Simulation summary

| compound | symmetry | system | functional | remark | E_f [eV/atom] |
|---|---|---|---|---|---|
| Ir6SnGe | P42/mcm, No. 132 | - | LDA | doubtful: it includes the strain energy of another functional's geometry | 0.01 |
| MgHfN2 | I41/amd, No. 141 | - | r2SCAN | - | -1.77 |
| HfFeH | Pmma, No. 51 | - | SevenNet-l3i5 (machine-learned potential) | - | -0.36 |
| Cd4Se3Te | R3m | - | r2SCAN | - | -0.69 |
| Pb4MgS2Se3 | R-3m, No. 166 | - | HSE06 | - | -0.73 |
| HfZr3S6Se2 | P3m1, No. 156 | - | TM | doubtful: it includes the strain energy of another functional's geometry | -1.59 |
| LaOs2Cd2C | P4/mmm, No. 123 | - | LDA | - | 0.11 |
| Rh5Al3 | Cmmm, No. 65 | - | SCAN+rVV10 | doubtful: it includes the strain energy of another functional's geometry | -0.89 |
| PbHg3S2Se2 | Fmm2, No. 42 | - | HSE06 | - | -0.27 |
| Fe2Al3Ga | Fd-3m, No. 227 | - | BEEF-vdW | - | -0.21 |
| Ca2AuZn2 | Immm, No. 71 | - | PBEsol | - | -0.45 |
| Fe2Ni12GaGe | I4/mmm | - | PET-OMat-S (machine-learned potential) | - | -0.18 |
| Cs2KSnOF5 | I4mm, No. 107 | - | SevenNet-l3i5+D3(BJ) (machine-learned potential) | - | -2.65 |
| CaNbNO2 | I4/mcm, No. 140 | - | PBEsol | - | -2.38 |
| NbPt2Se3Te3 | P3m1, No. 156 | - | HSE06+D3(BJ) | doubtful: it includes the strain energy of another functional's geometry | -0.48 |
| Ag2Ga2SSe3 | P1 | P1 order with 50% unlike pairs | PET-OMat-S (machine-learned potential) | - | -0.35 |
| AlCoSe3 | Cmc21 | - | PBEsol | - | -0.52 |
| Ba2InSnAs | P21/m, No. 11 | - | GAM | - | -0.46 |
| CdCoF5 | Immm, No. 71 | - | PBEsol | - | -1.89 |
| Nb4AlC2 | R-3m, No. 166 | - | r2SCAN | - | -0.56 |
| InSeBr (indium selenobromide) | P21/m, No. 11 | - | vdW-DF3-opt1 | - | -0.77 |
| BaRu2AsP | I4mm, No. 107 | - | RPA@r2SCAN | - | -0.84 |
| ScPt5As | P4/mmm | - | MACE-MPA-0 (machine-learned potential) | - | -0.75 |
| Cu2ZnSiTe3S | Pc, No. 7 | - | r2SCAN | - | -0.31 |